Relaxed structures from a DFT study of a Ga vacancy near the interface of SiO2 on the polar faces of GaN

They can include metastable forms and reference structures, such as a clean host or a free molecule. Learned potentials proposed many of the starting structures, and made any amorphous part.

A periodic cell (Ga78H6N75O73Si33, charge +3), relaxed in r2SCAN:
265
Lattice="11.4786 0 0 -0.4415 11.4701 0 0.483 -0.349 25.1699" pbc="T T T"
N 2.25 8.826 0.414
N 8.41 7.176 0.492
N 4.532 11.088 0.602
N 9.323 4.157 0.699
N 6.192 4.85 0.738
N 3.16 5.705 0.704
N 0.063 6.456 0.695
N 5.358 7.973 0.679
N 1.832 0.441 0.818
N 0.945 3.442 0.845
N 10.656 9.54 0.81
N 7.661 10.315 0.839
N 10.253 1.165 0.908
N 7.135 1.896 0.897
N 4.044 2.696 0.961
Ga 7.954 5.405 1.234
Ga 1.821 7.04 1.227
Ga 10.199 7.71 1.213
Ga 4.012 9.315 1.178
Ga 3.651 0.857 1.326
Ga 11.062 4.718 1.339
Ga 4.933 6.165 1.343
Ga 7.142 8.511 1.294
Ga 0.975 10.07 1.278
Ga 6.7 0.083 1.358
Ga 8.914 2.407 1.416
Ga 2.696 3.97 1.417
Ga 0.505 1.674 1.48
Ga 5.814 3.155 1.504
Ga 9.396 10.862 1.465
N 7.983 5.455 3.25
N 1.821 7.016 3.236
N 10.184 7.745 3.223
N 4.009 9.29 3.205
N 6.675 0.095 3.346
N 3.59 0.865 3.33
N 11.071 4.693 3.321
N 4.902 6.214 3.301
N 7.114 8.503 3.277
N 0.945 10.045 3.267
N 0.504 1.644 3.42
N 8.874 2.405 3.387
N 5.786 3.155 3.435
N 2.684 3.943 3.366
N 9.343 10.812 3.41
Ga 9.3 4.201 3.943
Ga 6.234 4.959 3.944
Ga 3.126 5.736 3.917
Ga 0.046 6.492 3.873
Ga 8.445 7.219 3.879
Ga 5.321 8.01 3.857
Ga 2.262 8.783 3.894
Ga 10.668 9.505 3.905
Ga 7.561 10.291 3.924
Ga 4.458 11.055 3.912
Ga 1.827 0.345 3.952
Ga 10.207 1.139 3.996
Ga 7.116 1.879 3.987
Ga 4 2.651 3.983
Ga 0.92 3.439 3.981
N 1.788 0.343 5.942
N 0.903 3.416 5.937
N 9.281 4.189 5.925
N 6.206 4.957 5.921
N 3.12 5.717 5.889
N 0.041 6.489 5.879
N 8.44 7.225 5.865
N 5.307 8 5.86
N 2.251 8.788 5.888
N 10.657 9.513 5.89
N 7.545 10.3 5.938
N 4.442 11.072 5.91
N 10.182 1.116 5.97
N 7.089 1.895 5.955
N 3.985 2.661 5.965
Ga 7.09 8.478 6.396
Ga 6.64 0.121 6.494
Ga 3.543 0.869 6.539
Ga 2.65 3.953 6.547
Ga 11.06 4.698 6.503
Ga 7.96 5.463 6.529
Ga 4.871 6.211 6.509
Ga 1.815 6.998 6.495
Ga 10.194 7.753 6.51
Ga 4.01 9.291 6.491
Ga 9.352 10.78 6.501
Ga 0.471 1.635 6.561
Ga 8.857 2.4 6.558
Ga 5.762 3.175 6.551
Ga 0.915 10.031 6.557
N 7.074 8.478 8.379
N 6.655 0.115 8.537
N 3.518 0.871 8.533
N 0.424 1.614 8.542
N 8.836 2.386 8.525
N 5.747 3.17 8.538
N 2.607 3.965 8.525
N 11.042 4.686 8.457
N 7.915 5.487 8.521
N 4.863 6.208 8.527
N 1.839 7.01 8.454
N 10.171 7.765 8.521
N 4.038 9.314 8.509
N 9.329 10.713 8.544
N 0.891 10.017 8.569
Ga 7.525 10.259 8.761
Ga 0.056 6.473 9.007
Ga 5.325 7.987 8.963
Ga 1.731 0.346 9.145
Ga 10.124 1.057 9.144
Ga 3.942 2.701 9.073
Ga 9.269 4.208 9.07
Ga 8.415 7.261 9.052
Ga 2.268 8.771 9.108
Ga 4.44 11.115 9.108
Ga 7.084 1.908 9.178
Ga 0.844 3.408 9.168
Ga 6.169 4.944 9.209
Ga 3.096 5.72 9.191
Ga 10.651 9.472 9.31
N 0.191 6.437 10.869
N 3.857 2.72 11.018
N 9.2 4.283 10.985
N 7.743 7.312 11.038
N 6.869 8.229 11.029
N 10.009 0.924 11.058
N 2.468 8.788 11.066
N 4.37 11.197 11.125
N 1.683 0.362 11.171
N 7.054 1.984 11.156
N 0.746 3.375 11.179
N 6.079 4.902 11.232
N 3.15 5.715 11.197
N 5.521 7.943 11.252
N 10.83 9.419 11.432
Ga 3.412 0.969 11.466
Ga 4.22 9.365 11.543
Ga 8.877 2.448 11.632
Ga 10.952 4.781 11.598
Ga 5.595 3.157 11.718
Ga 1.883 7.029 11.654
Ga 0.243 1.571 11.757
Ga 2.533 3.937 11.839
Ga 7.833 5.401 11.803
Ga 1.197 10.034 11.914
Ga 4.866 6.176 12.015
Ga 6.224 0.594 12.126
Ga 10.92 7.629 12.156
Ga 9.713 10.76 12.305
O 6.396 10.641 12.939
H 1.071 7.576 13.031
O 10.591 6.011 13.093
O 9.764 2.778 13.213
O 5.259 1.984 13.263
O 11.139 0.592 13.395
H 2.524 3.808 13.357
O 8.165 5.368 13.561
O 8.727 9.846 13.566
O 1.881 10.081 13.583
O 4.951 6.399 13.8
Si 9.997 1.523 14.212
Si 7.473 10.705 14.166
O 8.568 0.744 14.287
Si 9.542 5.684 14.329
O 3.172 8.043 14.721
Si 5.155 2.457 14.886
Si 2.608 9.556 14.935
O 6.227 3.676 14.966
Si 4.015 6.7 15.097
O 3.925 10.502 15.061
O 2.919 5.495 15.189
O 9.559 7.064 15.181
O 3.656 2.944 15.265
O 10.17 4.549 15.256
O 6.555 10.434 15.476
O 10.576 1.969 15.621
O 1.074 3.633 15.745
O 5.624 1.198 15.757
Si 2.63 4.068 15.902
O 7.49 5.909 16.045
Si 5.122 11.056 16.003
Si 10.989 3.463 16.134
O 1.64 9.606 16.211
Si 6.913 4.385 16.269
O 4.833 6.864 16.512
Si 8.59 7.068 16.484
O 8.039 3.38 16.832
O 8.243 8.627 16.766
O 10.596 9.897 16.846
O 5.722 4.552 17.347
O 2.854 4.238 17.457
Si 0.611 9.591 17.463
O 4.753 10.729 17.526
Si 9.145 9.727 17.576
O 10.488 3.544 17.675
O 8.267 11.08 17.771
Si 5.362 6.057 17.867
O 9.235 6.529 17.862
Si 8.941 3.324 18.201
O 0.637 8.143 18.212
O 1.061 10.769 18.489
O 6.711 6.588 18.635
Si 2.902 4.931 18.907
O 4.169 5.955 18.935
O 8.743 1.924 18.955
Si 5.127 -0.195 19.074
Si 8.201 0.411 19.123
Si 8.225 6.103 19.081
O 9.547 9.263 19.072
O 4.152 1.105 19.197
O 8.405 4.494 19.191
O 1.579 5.815 19.197
O 6.617 0.362 19.335
Si 1.079 7.318 19.556
O 3.135 3.672 19.861
Si 1.374 -0.089 19.999
O 4.212 10.007 19.994
O 1.787 1.469 20.112
Si 3.291 2.1 20.18
O 2.32 8.13 20.19
Si 9.634 10.163 20.432
O 8.363 11.15 20.44
O 8.657 6.799 20.454
O 10.9 11.152 20.491
O 11.312 7.136 20.606
Si 2.998 9.409 20.92
O 1.907 10.597 21.016
Si 9.884 7.418 21.316
O 9.7 9.011 21.548
O 4.049 2.17 21.598
O 5.311 -0.01 22.334
O 3.262 8.91 22.456
Si 4.826 1.445 22.79
O 9.698 6.745 22.815
O 5.714 8.921 23.414
O 4.876 4.409 23.507
O 11.034 4.536 23.544
O 2.283 5.002 23.54
O 1.104 7.615 23.469
O 6.038 2.188 23.586
O 9.698 2.193 23.626
O 8.332 4.418 23.634
O 6.951 6.528 23.628
O 1.062 1.17 23.719
Si 2.264 8.679 23.731
O 7.744 -0.277 23.816
O 4.247 6.861 23.783
O 8.301 8.599 23.797
O 1.612 10.177 23.834
O 9.872 10.624 23.845
Ga 5.562 10.658 23.773
O 3.644 1.041 23.906
Ga 6.571 3.966 23.94
Ga 0.721 5.867 23.888
Si 8.513 7.009 23.899
Si 9.748 3.736 24.035
Ga 10.801 0.871 24.087
Si 3.733 5.337 24.066
Si 5.705 7.51 24.065
Si 2.268 0.262 24.213
Si 8.401 10.129 24.228
H 7.585 1.519 25.039
H 1.436 3.039 24.99
H 11.077 9.319 24.963
H 4.6 2.374 25.114

A periodic cell (Ga78H6N75O73Si33, charge +3), relaxed in r2SCAN:
265
Lattice="11.4786 0 0 -0.4415 11.4701 0 0.483 -0.349 25.1699" pbc="T T T"
N 2.247 8.824 0.405
N 8.405 7.178 0.487
N 4.524 11.083 0.606
N 9.315 4.154 0.688
N 6.186 4.846 0.733
N 3.156 5.701 0.697
N 0.055 6.454 0.681
N 5.354 7.966 0.675
N 1.823 0.437 0.81
N 0.937 3.437 0.834
N 10.648 9.537 0.803
N 7.651 10.308 0.833
N 10.243 1.163 0.905
N 7.125 1.891 0.894
N 4.036 2.691 0.957
Ga 7.949 5.404 1.226
Ga 1.813 7.035 1.214
Ga 10.192 7.706 1.209
Ga 4.007 9.308 1.175
Ga 3.64 0.854 1.325
Ga 11.054 4.713 1.327
Ga 4.928 6.162 1.342
Ga 7.135 8.506 1.296
Ga 0.968 10.066 1.268
Ga 6.693 0.078 1.361
Ga 8.903 2.405 1.411
Ga 2.686 3.965 1.409
Ga 0.497 1.67 1.475
Ga 5.804 3.15 1.501
Ga 9.385 10.858 1.462
N 7.972 5.448 3.237
N 1.806 7.006 3.221
N 10.169 7.735 3.213
N 4 9.28 3.212
N 6.661 0.086 3.348
N 3.576 0.858 3.327
N 11.058 4.682 3.304
N 4.892 6.211 3.306
N 7.1 8.496 3.282
N 0.932 10.041 3.258
N 0.493 1.636 3.413
N 8.856 2.398 3.379
N 5.77 3.146 3.432
N 2.671 3.932 3.359
N 9.324 10.805 3.407
Ga 9.288 4.194 3.936
Ga 6.229 4.948 3.937
Ga 3.109 5.725 3.902
Ga 0.03 6.479 3.866
Ga 8.432 7.207 3.879
Ga 5.313 8.005 3.869
Ga 2.244 8.772 3.879
Ga 10.653 9.496 3.895
Ga 7.545 10.283 3.93
Ga 4.442 11.051 3.909
Ga 1.814 0.339 3.953
Ga 10.193 1.136 3.985
Ga 7.101 1.87 3.989
Ga 3.985 2.641 3.986
Ga 0.903 3.433 3.977
N 1.775 0.336 5.947
N 0.88 3.406 5.93
N 9.265 4.176 5.907
N 6.198 4.942 5.906
N 3.097 5.699 5.871
N 0.021 6.468 5.861
N 8.421 7.204 5.859
N 5.299 7.996 5.914
N 2.224 8.773 5.87
N 10.634 9.5 5.87
N 4.417 11.068 5.91
N 10.165 1.113 5.952
N 7.065 1.879 5.958
N 3.963 2.646 5.973
N 7.519 10.287 5.956
Ga 7.112 8.46 6.426
Ga 6.607 0.112 6.51
Ga 2.622 3.94 6.546
Ga 11.033 4.683 6.512
Ga 7.953 5.442 6.55
Ga 4.848 6.17 6.473
Ga 1.789 6.978 6.478
Ga 10.175 7.734 6.51
Ga 3.962 9.301 6.474
Ga 0.888 10.018 6.539
Ga 9.339 10.779 6.48
Ga 3.527 0.857 6.563
Ga 0.448 1.628 6.558
Ga 8.838 2.393 6.552
Ga 5.744 3.171 6.551
N 1.821 6.981 8.424
N 0.398 1.603 8.542
N 8.803 2.362 8.505
N 5.716 3.186 8.534
N 2.576 3.953 8.521
N 11.01 4.661 8.467
N 7.908 5.439 8.508
N 4.84 6.19 8.511
N 10.151 7.74 8.47
N 7.091 8.46 8.48
N 3.986 9.306 8.52
N 0.864 10.002 8.536
N 9.306 10.726 8.497
N 6.606 0.093 8.568
N 3.512 0.844 8.587
Ga 5.298 7.983 8.693
Ga 7.516 10.267 8.732
Ga 0.037 6.46 8.996
Ga 1.694 0.32 9.123
Ga 10.087 1.055 9.14
Ga 3.922 2.705 9.062
Ga 9.243 4.161 9.127
Ga 2.214 8.729 9.105
Ga 7.049 1.911 9.165
Ga 0.814 3.395 9.177
Ga 6.174 4.964 9.204
Ga 3.07 5.714 9.19
Ga 8.43 7.178 9.215
Ga 10.598 9.457 9.23
Ga 4.418 11.062 9.198
N 0.135 6.45 10.862
N 9.951 0.894 11.047
N 3.843 2.761 11.013
N 2.255 8.732 11.03
N 6.97 2.014 11.101
N 9.217 4.12 11.051
N 8.464 7.127 11.089
N 1.636 0.32 11.17
N 0.725 3.333 11.213
N 3.097 5.716 11.161
N 6.108 5.025 11.257
N 10.648 9.397 11.317
N 4.293 11.191 11.293
Ga 3.337 1.03 11.425
Ga 10.939 4.782 11.602
N 6.581 8.855 11.641
Ga 0.181 1.511 11.746
Ga 8.798 2.349 11.716
Ga 5.608 3.227 11.668
Ga 10.19 7.498 11.696
Ga 2.485 3.931 11.839
Ga 7.962 5.457 11.82
Ga 1.732 6.96 11.801
Ga 0.921 9.958 11.787
N 5.563 8.485 11.879
Ga 3.521 9.645 12.04
Ga 6.139 0.697 12.19
Ga 4.699 5.929 12.159
Ga 9.544 10.714 12.239
O 7.399 -0.18 12.985
O 10.604 6.019 13.053
O 5.26 2.102 13.27
H 1.652 7.077 13.328
O 11.122 0.484 13.353
H 2.597 3.887 13.364
O 2.186 9.911 13.395
O 9.329 2.396 13.454
O 8.687 9.687 13.53
O 8.201 5.288 13.607
O 5.001 6.519 13.808
Si 9.604 5.656 14.301
Si 7.636 10.668 14.323
Si 10.07 1.319 14.391
Si 5.212 2.508 14.899
O 6.235 3.754 15.012
O 3.365 8.145 14.965
Si 2.673 9.591 14.989
O 9.012 0.297 15.053
O 3.845 10.698 15.088
O 10.249 4.483 15.18
O 3.082 5.529 15.239
Si 4.149 6.742 15.199
O 9.633 7.01 15.202
O 3.706 2.942 15.309
O 6.418 10.296 15.342
O 10.932 1.97 15.556
O 5.763 1.233 15.711
O 1.184 3.796 15.8
Si 2.747 4.114 15.955
Si 5.145 11.109 15.989
Si 11.111 3.484 16.101
O 7.542 5.911 16.104
O 1.512 9.687 16.067
Si 6.986 4.387 16.312
Si 8.661 7.058 16.487
O 4.984 6.847 16.593
O 8.271 8.621 16.724
O 8.113 3.353 16.814
O 10.565 9.967 16.878
O 5.84 4.527 17.448
Si 0.59 9.646 17.427
O 3.018 4.251 17.503
O 4.801 10.802 17.52
O 10.563 3.522 17.631
Si 9.11 9.733 17.581
O 8.175 11.038 17.805
O 9.314 6.566 17.882
Si 5.474 6.032 17.958
Si 9.028 3.303 18.175
O 0.672 8.196 18.169
O 1.123 10.808 18.43
O 6.808 6.583 18.719
O 8.821 1.905 18.94
Si 2.971 4.968 18.941
O 4.261 5.96 19.011
Si 5.145 -0.125 19.075
Si 8.205 0.424 19.149
O 1.643 5.873 19.133
Si 8.332 6.094 19.101
O 9.51 9.242 19.07
O 4.155 1.164 19.177
O 8.517 4.483 19.167
O 6.621 0.447 19.379
Si 1.127 7.365 19.515
Si 1.392 -0.069 19.949
O 3.108 3.716 19.921
O 4.23 10.069 19.982
O 1.787 1.491 20.087
O 2.376 8.174 20.133
Si 3.285 2.134 20.183
Si 9.642 10.159 20.415
O 10.908 11.15 20.395
O 8.758 6.762 20.488
O 8.372 11.15 20.459
O 11.385 7.175 20.593
Si 3.019 9.448 20.9
O 1.905 10.617 20.984
Si 9.962 7.431 21.334
O 9.759 9.025 21.545
O 4.045 2.166 21.598
O 5.302 -0.014 22.341
O 3.263 8.925 22.431
Si 4.821 1.444 22.792
O 9.756 6.773 22.843
O 1.118 7.61 23.449
O 5.71 8.922 23.416
O 4.877 4.412 23.498
O 11.037 4.523 23.535
O 2.282 5.002 23.533
O 6.035 2.188 23.584
O 9.688 2.19 23.617
O 8.332 4.422 23.62
O 6.963 6.534 23.617
O 1.054 1.167 23.71
Si 2.269 8.682 23.712
O 7.737 -0.274 23.815
O 4.25 6.861 23.773
O 8.302 8.604 23.775
O 1.613 10.177 23.819
O 9.866 10.627 23.844
Ga 5.556 10.657 23.78
O 3.636 1.045 23.905
Ga 6.571 3.966 23.935
Ga 0.716 5.865 23.878
Si 8.527 7.018 23.892
Si 9.744 3.733 24.025
Ga 10.793 0.873 24.086
Si 3.732 5.337 24.058
Si 5.71 7.506 24.059
Si 2.261 0.261 24.207
Si 8.395 10.131 24.223
H 7.572 1.511 25.036
H 1.429 3.033 24.979
H 11.067 9.317 24.956
H 4.592 2.368 25.11

A periodic cell (Ga78H6N75O73Si33, charge +2, net moment 1 μB), relaxed in r2SCAN:
265
Lattice="11.4786 0 0 -0.4415 11.4701 0 0.483 -0.349 25.1699" pbc="T T T"
N 2.276 8.85 0.431
N 8.437 7.205 0.5
N 4.579 11.115 0.575
N 9.366 4.182 0.688
N 6.234 4.886 0.735
N 3.209 5.736 0.692
N 0.101 6.475 0.703
N 5.393 8.024 0.659
N 0.996 3.466 0.84
N 10.687 9.558 0.818
N 7.705 10.36 0.824
N 1.858 0.451 0.858
N 10.302 1.189 0.893
N 7.183 1.928 0.88
N 4.094 2.727 0.96
Ga 8 5.432 1.247
Ga 1.864 7.059 1.24
Ga 10.235 7.73 1.23
Ga 4.055 9.355 1.188
Ga 3.701 0.883 1.312
Ga 11.107 4.735 1.344
Ga 4.983 6.212 1.34
Ga 7.18 8.556 1.3
Ga 1.003 10.084 1.317
Ga 6.739 0.116 1.353
Ga 8.963 2.429 1.415
Ga 2.749 4.001 1.415
Ga 0.546 1.705 1.494
Ga 5.868 3.187 1.505
Ga 9.437 10.891 1.471
N 8.053 5.49 3.245
N 1.889 7.045 3.228
N 10.242 7.772 3.231
N 4.08 9.317 3.196
N 6.746 0.12 3.324
N 3.668 0.888 3.311
N 11.139 4.719 3.312
N 4.978 6.255 3.286
N 7.182 8.536 3.261
N 1.01 10.066 3.279
N 0.574 1.676 3.419
N 8.947 2.429 3.375
N 5.865 3.185 3.423
N 2.759 3.977 3.355
N 9.41 10.844 3.401
Ga 1.907 0.375 3.941
Ga 9.367 4.229 3.936
Ga 6.304 4.994 3.943
Ga 3.208 5.773 3.913
Ga 0.115 6.522 3.87
Ga 8.497 7.257 3.904
Ga 5.403 8.048 3.881
Ga 2.341 8.811 3.902
Ga 10.73 9.538 3.919
Ga 7.63 10.317 3.938
Ga 4.538 11.078 3.919
Ga 10.281 1.163 4.006
Ga 7.188 1.896 3.985
Ga 4.079 2.675 3.966
Ga 0.995 3.471 3.977
N 1.898 0.375 5.914
N 7.189 1.907 5.936
N 4.087 2.685 5.93
N 1.004 3.454 5.924
N 9.373 4.219 5.902
N 6.3 4.99 5.9
N 3.228 5.763 5.867
N 0.131 6.521 5.859
N 8.503 7.266 5.889
N 5.422 8.038 5.862
N 2.349 8.819 5.875
N 10.745 9.552 5.884
N 7.646 10.321 5.91
N 4.554 11.083 5.892
N 10.293 1.145 5.968
Ga 6.759 0.12 6.528
Ga 3.666 0.884 6.508
Ga 0.594 1.663 6.541
Ga 8.954 2.425 6.531
Ga 5.869 3.203 6.52
Ga 2.77 3.994 6.505
Ga 11.148 4.732 6.48
Ga 8.05 5.482 6.527
Ga 4.983 6.262 6.532
Ga 1.912 7.031 6.481
Ga 10.277 7.788 6.487
Ga 7.173 8.548 6.509
Ga 4.117 9.305 6.526
Ga 1.014 10.067 6.536
Ga 9.424 10.807 6.535
N 11.143 4.723 8.432
N 1.936 7.04 8.432
N 6.782 0.121 8.502
N 3.677 0.888 8.479
N 0.617 1.665 8.539
N 8.962 2.406 8.489
N 5.875 3.202 8.486
N 2.76 4.015 8.458
N 8.039 5.475 8.52
N 4.997 6.243 8.501
N 10.261 7.798 8.472
N 7.184 8.561 8.496
N 4.146 9.308 8.495
N 1.013 10.073 8.532
N 9.457 10.782 8.517
Ga 4.074 2.717 9.014
Ga 0.147 6.524 8.964
Ga 8.491 7.274 8.973
Ga 1.944 0.371 9.128
Ga 10.294 1.119 9.062
Ga 7.187 1.917 9.108
Ga 1.013 3.501 9.073
Ga 9.392 4.198 9.074
Ga 2.369 8.81 9.082
Ga 7.679 10.326 9.105
Ga 4.572 11.102 9.08
Ga 6.268 4.967 9.193
Ga 3.236 5.768 9.155
Ga 5.455 7.996 9.208
Ga 10.763 9.513 9.237
N 0.233 6.505 10.825
N 4.014 2.751 10.91
N 10.351 1.096 11.014
N 9.398 4.153 11.022
O 7.807 10.56 10.993
N 7.176 1.913 11.078
N 0.966 3.513 11.092
N 3.239 5.753 11.145
N 8.382 7.109 11.099
N 5.435 7.961 11.121
N 2.413 8.864 11.05
N 4.592 11.123 11.094
N 1.996 0.435 11.241
N 6.21 4.91 11.235
N 10.871 9.498 11.293
Ga 0.597 1.701 11.394
Ga 4.229 9.284 11.433
Ga 11.117 4.841 11.535
Ga 8.994 2.351 11.629
Ga 1.953 7.061 11.579
Ga 6.822 0.115 11.683
Ga 3.802 1.026 11.652
Ga 5.748 3.081 11.652
Ga 2.757 3.987 11.779
Ga 7.986 5.178 11.811
Ga 9.523 10.807 11.813
Ga 4.974 6.319 11.946
N 8.739 7.913 11.876
Ga 1.173 10.105 11.873
Ga 10.99 7.689 12.138
H 1.091 7.548 12.975
O 10.728 5.948 13.092
O 4.944 2.012 13.167
H 2.718 3.804 13.3
O 9.005 2.199 13.416
O 6.372 11.115 13.418
O 8.255 5.261 13.565
O 9.641 11.206 13.573
O 1.373 9.83 13.656
O 4.817 6.38 13.785
Si 9.662 5.545 14.277
Si 9.583 1.046 14.378
Si 5.004 2.434 14.737
O 3.044 8.011 14.808
Si 6.977 -0.044 14.944
O 6.143 3.571 14.857
Si 2.235 9.42 14.937
O 10.201 4.28 15.082
Si 3.929 6.656 15.104
O 3.357 10.618 15.062
O 9.624 6.858 15.226
O 10.73 1.686 15.322
O 2.889 5.396 15.296
O 8.349 0.601 15.372
O 3.605 2.802 15.415
O 5.591 1.015 15.498
O 1.062 3.461 15.735
O 5.879 10.278 15.886
Si 10.97 3.161 15.958
Si 2.571 3.964 15.982
O 7.397 5.822 15.982
Si 6.813 4.307 16.163
Si 4.447 11.001 16.154
O 1.407 9.428 16.299
Si 8.537 6.925 16.424
O 4.757 6.825 16.53
O 8.146 8.483 16.645
O 7.913 3.28 16.727
O 10.414 9.876 16.902
O 5.598 4.458 17.222
O 10.377 3.205 17.481
Si 0.41 9.583 17.546
Si 8.946 9.592 17.537
O 2.725 4.067 17.557
O 3.933 11.017 17.631
O 8.007 10.886 17.74
Si 5.274 5.941 17.834
O 9.15 6.426 17.83
Si 8.842 3.141 18.066
O 0.439 8.187 18.372
O 0.889 10.815 18.504
O 6.64 6.392 18.631
O 8.539 1.764 18.839
Si 2.762 4.877 18.946
O 4.095 5.812 18.924
Si 7.962 0.27 19.042
Si 8.173 5.939 19.044
O 9.293 9.121 19.046
O 6.363 0.255 19.127
O 8.408 4.33 19.087
O 1.469 5.828 19.122
Si 4.8 -0.097 19.186
O 4.001 1.266 19.474
Si 0.972 7.288 19.614
Si 1.139 -0.13 20.045
O 2.83 3.714 20.044
O 3.979 10.063 20.061
O 1.576 1.413 20.291
O 2.253 8.036 20.254
Si 3.026 2.163 20.419
O 8.613 6.605 20.434
Si 9.388 10.061 20.38
O 8.085 11.02 20.383
O 10.629 11.093 20.416
O 11.242 7.058 20.682
Si 2.81 9.375 20.972
O 1.609 10.458 21.042
Si 9.777 7.325 21.31
O 9.518 8.918 21.495
O 3.79 2.248 21.833
O 5.34 0.096 22.277
O 3.207 8.962 22.49
Si 4.78 1.487 22.844
O 9.643 6.72 22.826
O 5.714 8.962 23.358
O 4.926 4.503 23.462
O 11.055 4.563 23.521
O 2.319 5.028 23.537
O 1.101 7.624 23.494
O 5.994 2.245 23.613
O 9.758 2.212 23.606
O 8.35 4.404 23.619
O 6.953 6.56 23.635
O 1.121 1.187 23.721
Ga 5.58 10.705 23.719
O 7.769 -0.253 23.775
O 4.247 6.925 23.784
O 8.306 8.629 23.813
Si 2.248 8.69 23.793
O 9.897 10.65 23.804
Ga 0.749 5.873 23.907
Si 8.507 7.042 23.931
O 1.562 10.173 23.886
O 3.711 0.928 23.998
Si 9.777 3.753 24.028
Ga 6.59 4.015 23.955
Ga 10.85 0.888 24.085
Si 3.766 5.386 24.059
Si 5.715 7.566 24.054
Si 8.429 10.167 24.22
Si 2.279 0.245 24.269
H 7.638 1.553 25.023
H 1.486 3.058 24.986
H 11.124 9.334 24.97
H 4.683 2.414 25.116
